DFT results

[rev-vdW-DF2] BaCuSi (P213): DOS near E_F (about ±0.4 eV) = 0.551 states/eV per atom